Computed values

ZrTiO4 (I-4m2), -1% biaxial strain in the (001) plane by PBEsol -> a-axis lattice constant 3.848 angstrom, lattice constant c 10.29 angstrom, crystal density 4.427 g/cc, average nearest-neighbor distance 1.975 angstrom, distance from titanium to the closest atom in its first coordination shell 1.963 angstrom, longest Ti–X distance (X = first-shell neighbor) 1.975 angstrom [experimental value: unstrained ZrTiO4 (orthorhombic, Pbcn): density = 5.15 g/cm³ (theoretical density from unit cell)]
Cd3Hg3SeTe5 (Cm), under uniaxial strain of -1% in the [100] direction by PBEsol -> E(ε) − E(0) 0.400 meV/atom, tension-positive uniaxial stress -0.359 GPa